Calculated properties

DFT-PBE predicts that Ba3SrZr4O12 [Pm, No. 6] has an average volume per atom of 15 A^3/atom.
DFT-PBE gives InGaPAs(11-20) [P3m1, No. 156] (4.1 Å thin film) a computed bandgap energy of 1.9 eV.
PET-OMat-S (machine-learned potential) predicts that Hf4ZrN5(010) [Immm, No. 71] (4.5 Å thin film) has a surface energy per unit area of 1.2 J m⁻².
PBEsol+U predicts that ZnCdNi4O8 [F-43m, No. 216] (remark: doubtful: it includes the strain energy of another functional's geometry) has a ΔH_mix relative to ZnNi2O4 (Fd-3m) and CdNi2O4 (Fd-3m) of 20.30 meV atom⁻¹.